NbWMo4 [Cmm2], (100) surface, 9.5 Å film by HISS (remark: doubtful: it includes the strain energy of another functional's geometry) -> E_surf 3.89 J m-2
Ti4InC2P [P-6m2], (11-20) surface, 7.8 Å film by DFT-PBEsol -> E_surf 2.43 J m-2
Au3In4Sn2 [I-4m2], (100) surface, 4.6 Å film by vdW-DF (remark: doubtful: it includes the strain energy of another functional's geometry) -> E_surf 0.48 J m-2
Y₃CuAl₃Si₂ [#189], (10-10) surface, 5.9 Å slab by DFT-HSE06 (remark: doubtful: it includes the strain energy of another functional's geometry) -> E_surf 1.28 J m-2
Sc₂SiS [#166], (11-20) surface, 9.2 Å slab by PET-OMat-S (machine-learned potential) -> E_surf 1.24 J m-2
BaRh2In [P63/mmc], (10-10) surface, 4.0 Å film by DFT-HSE06 (remark: doubtful: it includes the strain energy of another functional's geometry) -> E_surf 1.13 J m-2
CdZn4S2Te3 [R3m], (11-20) surface, 8.3 Å film by PBEsol+D3(BJ) (remark: doubtful: it includes the strain energy of another functional's geometry) -> E_surf 0.58 J m-2
ScAl2Si2 [P-3m1], (10-11) surface, 9.3 Å film by DFT-r2SCAN -> E_surf 0.89 J m-2
Ca₃MnGa₃Ge₂ [#189], (10-10) surface, 12.0 Å slab by DFT-PBEsol -> E_surf 1.04 J m-2
Ba₂AuP [#225], (110) surface, 16.5 Å slab by r2SCAN+D3(BJ)-ATM+SOC -> E_surf 0.66 J m-2
Ni2PtF8 [C2/m], (100) surface, 9.2 Å film by r2SCAN+rVV10 (remark: not the ground state; doubtful: it includes the strain energy of another functional's geometry) -> E_surf 0.70 J m-2
HfTe [#187], (11-20) surface, 9.2 Å slab by TM (remark: doubtful: it includes the strain energy of another functional's geometry) -> E_surf 1.34 J m-2